First-principles data

* Ca4Ag2AuBi in R-3m: HSE06 (remark: doubtful: the cell and its end members may not have kept one structure) ΔH_mix relative to Ca₄Ag₃Bi (R3̄m) and Ca₄Au₃Bi (R3̄m) -2.574 meV/atom